Computed values

According to RPBE//rev-vdW-DF2, cyclo[CCHCH2CH2CHCHCH2CH]_ad + O_ad → cyclo[CCH2CH2CHCCHCH2CH]_ad + OH_ad on the (111) surface of Pt has a reaction barrier referenced to the separately adsorbed reactants of 1.38 eV.
According to HSE06, N on As's site next to O on As's site in zinc-blende GaAs (F-43m) (charge 0, spin 1/2, about Cs symmetry, nucleus: O with 3 Ga at 1.99 to 2.00 Å, part of the defect, 3.26 Å from the atom with the most spin) (remark: this charge is never the stable one) has an isotropic ¹⁷O hyperfine constant A_iso of -53.2 MHz, an anisotropic part b of the ¹⁷O hyperfine interaction (A∥ = a_iso + 2b) of -4.33 MHz, an oxygen-17 quadrupole coupling constant (QCC) of 7.27 MHz, an EFG asymmetry parameter η of 0.03, a net unpaired spin inside the atomic Voronoi polyhedron of 0.055 electrons and a local s-channel spin population (PAW-sphere projection) of 0.006 electrons.
At the r2SCAN level, the O_C-S_C complex in 4H-carborundum (4H polytype, charge 0, on the C site with 4 Si at 1.89 Å and the C site with 4 Si at 1.88 to 1.90 Å, atom: O with 2 Si at 1.62 to 1.67 Å, part of the defect) shows an O Bader charge q (ground state) of -1.66 e.
At the PBEsol level, polar orthorhombic (Pca21) ZrO2 with N on 1.56% of the anion sites and H on 1.56% of the anion sites (stress-free, Zr32O62NH cell, lowest unconstrained path found for polarization reversal in 32 formula units) (remark: not checked against measurements; its saddle is one of uniform reversal) shows an activation barrier for ferroelectric switching of 37.2 meV per formula unit.
At the transition-state theory on HSE06-D3(BJ)//r2SCAN+rVV10 level, the etch step (*N)3Si(NH2) + HF(g) + H2O(g) → (*N)2SiF(NH2) + *NH + H2O(g) (HF breaking the Si-N back bond, with H2O as the proton's relay) on non-crystalline Si3N4 with surface concentrations [NH2] = 4.3 nm⁻² and [NH] = 4.3 nm⁻² (reaction site: Si, initial bonds to N: 1.72, 1.75, 1.77 and 1.77 Å, bond broken: 1.77 Å, cell area: 1.16 nm²) (remark: r2SCAN+rVV10 missed its lab check on barriers; a higher saddle may lie on the way; a lower path may exist; a proton is already shared or passed in the adsorbed state; its edge-sharing tetrahedra may be unusually reactive; one patch of a glass that a learned potential made; one site of one small amorphous model; the surface is metastable, as it has a lower form) shows a log₁₀ of the surface reaction rate constant k (s⁻¹) from the adsorbed state at 25 °C of -21.9, a log₁₀ of the surface reaction rate constant k (s⁻¹) from the adsorbed state at 250 °C of -6.8 and a log₁₀ of the surface reaction rate constant k (s⁻¹) from the adsorbed state at 600 °C of 1.2.
According to r2SCAN, near-interfacial V_O in an amorphous La2O3/SiO2 bilayer, both layers amorphous (5.9 Å into the amorphous SiO2 from interface 1, total charge 0, reaction: Si-Si + HF → Si-F + H-Si) (remark: one path at one site in one model; an end point may not be fully relaxed; only H's modes are counted; not checked against measurements) has a zero-point vibrational energy (ZPVE) correction to the forward barrier height, with H of -0.146 eV, a zero-point energy contribution to the forward reaction barrier for deuterium of -0.103 eV, a zero-point shift of the backward barrier, protium of -0.105 eV, a zero-point energy correction to the reverse barrier for deuterium of -0.074 eV, a reaction ZPE change, products minus reactants, with ¹H of -0.041 eV and a ΔE_ZPE (reaction, D) of -0.029 eV.
According to r2SCAN ΔSCF on r2SCAN+rVV10 geometries, a Si atom (in C5H14NSi; bonded to N and 3 C) of reacted SiMe3(NMe2) (split into C5H14NSi (on Ti) and H (on Ti)) on clean Ti(0001) (coverage = 0.84/nm2) (remark: not checked against measurements; other products may be lower) has a core-level Si 2p3/2 binding-energy shift (relative to Si bonded to N and 3 C in gaseous SiMe3(NMe2), after adding the adsorbate-free surface's work function) of 0.07 eV, an initial-state part of the Si 2p3/2 shift (relative to Si bonded to N and 3 C in gaseous SiMe3(NMe2), after adding the adsorbate-free surface's work function) of 1.91 eV and a final-state (screening) part of the Si 2p3/2 shift (relative to Si bonded to N and 3 C in gaseous SiMe3(NMe2), after adding the adsorbate-free surface's work function) of -1.84 eV.
According to G0W0@ωB97X-D3(BJ)//ωB97X-D3(BJ), gaseous InMe3(thf) (name: trimethyl(tetrahydrofuran)indium) (remark: not checked against measurements) has an ionization energy of occupied level 20, counted from the highest, degenerate levels grouped of 23.0 eV, an ionization energy of occupied level 21, counted from the highest, degenerate levels grouped of 24.4 eV, an ionization energy of occupied level 22, counted from the highest, degenerate levels grouped of 25.4 eV and an ionization energy of occupied level 23, counted from the highest, degenerate levels grouped of 32.7 eV.
At the PBEsol ΔSCF on r2SCAN geometries level, the Sc_Hf-Va_O complex in HfZrO4 (hafnium zirconate) (Pc, monoclinic) (polar orthorhombic phase, Hf and Zr in alternate (001) planes, charge -1, on the O site with 2 Hf at 2.13 to 2.25 Å and 2 Zr at 2.13 to 2.26 Å, atom: O with 1 Hf at 2.01 Å, 1 Zr at 2.12 Å and 1 Sc at 2.14 Å, 2.1 Å from the defect) (remark: such values missed their lab check) shows an oxygen 1s core-electron binding energy minus its value at the same site in the defect-free lattice of -0.36 eV and an O 1s XPS chemical shift vs. the mean of all oxygen sites in the defect-free crystal of -0.59 eV.
At the optB88-vdW//rev-vdW-DF2 level, the reaction TaCpN* + H* → TaN* + CpH* on N-terminated ε-TaN(10-11) (remark: the same calculation in rev-vdW-DF2 missed its lab check; the saddle is only one stage's, and another may be higher; DFT didn't follow the whole path) shows a reaction barrier referenced to the separately adsorbed reactants of 2.97 eV.
According to r2SCAN+rVV10 on rescaled rev-vdW-DF2 geometries, one Nb atom filling a single Co vacancy 4.1 Å beneath the Al/Co-terminated (110) facet of CoAl (remark: the same calculation in rev-vdW-DF2 missed its lab check on pure metals; the slab may have a lower magnetic state) has a reaction energy for substituting Nb for Co, consuming solid Nb and forming ferromagnetic solid Co of 3.04 eV.
According to HSE06 (relaxed in HSE06), interstitial F in amorphous In-Zn oxide (In:Zn = 5:1) (mean over sites) (remark: a learned potential made the glass; not checked against measurements; a lower hop is often missed; one hop doesn't show how mobile it is) has a minimum hopping barrier E_b of F in charge state -1 of 0.98 eV.
According to ωB97M-V/SMD//B3LYP-D4, the aqueous reaction H2O2 + AlCl2(SbH2)(H2O) → H2O + AlCl2(OSbH2)(H2O) (undissociated molecules at 1 mol/L in pure water, no explicit solvent) (remark: checked against only a few measurements) has a Gibbs free energy of reaction at 25 °C of -440.8 kJ mol⁻¹ and an electronic energy difference ΔE_el (products minus reactants) of -452.1 kJ mol⁻¹.
At the LDA on r2SCAN+rVV10 geometries level, a Pca2_1 ZrO2 (001) slab in vacuum (5 cation layers) (bulk P ∥ c, clean slab, +/− faces set by P as cut) (remark: not checked against measurements; the film left that phase as it relaxed, and what it became depends on the search) shows a surface excess energy per unit area relative to the parent crystal, averaged over both sides of 1.833 J m-2 and a vacuum level of the positively polarized surface relative to the negatively polarized surface of -0.04 eV.
According to r2SCAN+rVV10, the band of the antisymmetric Mo-N stretch of N bonded to C and three Mo (the higher in wavenumber of 2 such; one mode per cell) at the reacting site after the step NMe2* → NMe* + CH3* (earlier: NMe2 is adsorbed alone) on clean Mo(110) (computational cell 1.1 nm² in area) (remark: the product may have lower forms) has a mean bond length ⟨r⟩ of the stretching bonds of 2.095 Å and a bond-parallel Cartesian force constant k_∥ between the two bonded atoms of 7.1 eV/Å².
According to ωB97M-V/SMD//B3LYP-D4, the first transition state in the aqueous cleavage of the Si-N bond of Si(NHSiH3)(OH)2-NHSiH3 (a cluster model of silicon nitride) by H2PO4⁻ (3 further explicit waters, etchant at 1 mol/L, associative path; at this point: Si-O forms) has a WBI(Si–N_leaving) of 0.54, a q_IAO(central Si) of 1.83 e, an IAO charge q(N) of the leaving atom of -0.97 e and a forming-bond Si–O Wiberg index of 0.16.
At the r2SCAN ΔSCF on r2SCAN+rVV10 geometries level, a surface O atom (bonded to 2 La, and to Si of the adsorbate; 0.1 Å above the adsorbate-free surface's top heavy atom) beside reacted SiCl4 (split into Cl3Si (on O) and Cl (on La)) on (0001) face of hexagonal-phase La2O3 after hydroxylation, with OH at an areal density of 10.0 nm⁻² (coverage = 0.83/nm2) (remark: its lab check passed, but had no case like this; one of several forms of this termination; the surface is metastable, as it has a lower form; the substrate's O line converged slowly; other products may be lower; a little less sure, as it converged slowly) shows an O 1s core-level shift with respect to the substrate line of 2.18 eV and a final-state contribution to the O 1s core-level shift relative to the substrate peak of 1.06 eV.
At the rev-vdW-DF2 level, the band of the Si-H stretch of SiH bonded to three Si (one mode per cell) at the reacting site after the step O-H* + O-HfCl3* → (O)2HfCl2* + HCl (earlier: HfCl4 binds at O-H and loses Cl as HCl) on 2×1-reconstructed (100) face of silicon with each row consisting of identically oriented OH–Si–Si–H dimers (computational cell 1.2 nm² in area) (remark: the product may have lower forms) shows a harmonic vibrational wavenumber ν̃ of 2079 1/cm.
According to B2GP-PLYP-D3(BJ)//ωB97X-D3(BJ), gaseous InCp3 (name: tris(cyclopentadienyl)indium) (remark: not checked against measurements) has a vertical IP of 7.93 eV, an adiabatic ionization potential of 7.44 eV, an adiabatic EA (anion rearranges during geometry optimization) of 1.31 eV and a VDE of the rearranged anion of 2.01 eV.
According to r2SCAN-D4//ωB97X-D3(BJ), gas-phase abstraction from Pt(CH3)2(CO)2 by NH2 to form Pt(CH2)(CH3)(CO)2 and NH3 (remark: the same calculation in ωB97M-V missed its lab check on activation energies) has an enthalpy of activation at 298 K (doublet pathway, from separated reactants) of 6.4 kJ mol⁻¹.
At the HSE06-D3//r2SCAN+rVV10 level, C2H6* on bixbyite In2O3(111) fluorinated with 3.4 bridging F per nm² (molecular adsorption, coverage 0.56 nm⁻²) (remark: not checked against measurements) shows an adsorption energy, negative when adsorption is favourable of -0.45 eV.
According to r2SCAN, an O atom (neighbours Ga at 1.82 Å (which has 4 O), Ga at 1.90 Å (3 O), Zn at 1.97 Å (4 O); 2.62 Å from the defect) at an O vacancy holding one H (charge +1; as H on metal; the missing O was bonded to 1 Ga and 2 Zn; nearest metals Zn at 1.8 Å, Ga at 1.8 Å, Ga at 2.8 Å, Zn at 2.9 Å and Zn at 3.4 Å) in amorphous oxide with a metal composition of In:Ga:Zn = 1:3:6 (remark: such values missed their lab check; a learned potential made the glass) has a C_Q(¹⁷O) of 4.61 MHz and an EFG asymmetry parameter η of 0.10.
According to r2SCAN, a Co_Al center in AlN (aluminium nitride) (spin magnetic moments of 4 and 3 μB in charge states 0 and -1, respectively) (remark: such values missed their lab check) has an energy released on relaxing charge state 0 from the equilibrium geometry of charge state -1 to its own of 0.58 eV, a dimensionless Huang–Rhys coupling constant S for the defect relaxing in charge state 0 from its charge -1 geometry of 6.9, a ħΩ (charge 0, 0/-1 configuration coordinate) of 75 meV, an energy released on relaxing charge state -1 from the equilibrium geometry of charge state 0 to its own of 0.59 eV, a dimensionless Huang–Rhys coupling constant S for the defect relaxing in charge state -1 from its charge 0 geometry of 7.0 and a ħΩ (charge -1, 0/-1 configuration coordinate) of 74 meV.
According to PBEsol, Ir randomly substituted for Ru in Ru (elemental ruthenium) (P63/mmc, hexagonal) (N_defects/N_sites = 25.0/100) has a typical Ir–Ir nearest-neighbor distance of 2.66 Å, a typical separation of Ir from its nearest Ru neighbour of 2.63 Å and a typical Ru–Ru nearest-neighbor distance of 2.62 Å.